First-principles data

formula, space group, system, functional, remark, result
gas-phase reaction [SnF2]2 → 2 SnF2, -, -, ωB97M(2)//PBE0-D3(BJ), -, dissociation enthalpy at 298 K 155.1 kJ/mol
tetragonal CuAl2, I4/mcm, "migration of the S interstitial, at the highest-energy transition state for diffusion along [001], S coordinated by 5 Al and 4 Cu", r2SCAN, -, Bader charge of S -1.82 e; Bader volume of S 21.8 Å³
SiClCH2CHCH2* → CH2CHCH2* + SiCl* reaction on silicon-terminated PtSi(011) (axes b < a < c), -, -, optB88-vdW//rev-vdW-DF2, "the same calculation in rev-vdW-DF2 missed its lab check; the barrier may be far too high, as the path may not begin at the reactant's lowest pose", activation barrier from the adsorbed reactant 0.59 eV
W impurity at the Σ5 (210)[001] symmetric tilt grain boundary in face-centered cubic Rh, -, solute coverage of one atom per 0.81 nm², RPBE, the same calculation in r2SCAN missed its lab check, segregation energy from a substitutional site in bulk Rh (negative if bound) (most stable site) -0.06 eV
Ta at the Σ13 (431) symmetric tilt grain boundary about [-111] in bcc Mo, -, solute coverage of one atom per 1.01 nm², RPBE, only its sign in r2SCAN was checked against measurements, Rice-Wang change in the work of separation per solute atom (negative if embrittling) (solute at its most stable site on either fracture surface) 0.23 eV
Ir interstitial in a-Ti35Al15N50, -, "relaxation started from the biggest holes in the network, averaged over sites", PBEsol on r2SCAN geometries, not checked against measurements; a learned potential made the glass, solution energy (against bulk Ir) 0.79 eV
ilmenite-type AgBiO3, -, relaxed using the r2SCAN functional, r2SCAN, "its Fermi surface is small, so slight doping could change this greatly", "product ρλ of resistivity and mean free path (constant mean free path, along a) 201 ×10⁻¹⁶ Ω m²; product ρλ of resistivity and mean free path (constant mean free path, along c) 168 ×10⁻¹⁶ Ω m²; product ρλ of resistivity and mean free path (constant mean free path, from the conductivity's mean over directions) 189 ×10⁻¹⁶ Ω m²"
Si, -, "native Si interstitial (Si_i), charge -1, spin 1/2, about C2v symmetry, nucleus: Si with 4 Si at 2.35 to 2.36 Å, 6.72 Å from the atom with the most spin, mean of 4 alike", r2SCAN on HSE06 geometries, probably depends on the cell's size; sensitive to the k-mesh, net spin on the atom (in its Voronoi cell) 0.005 electrons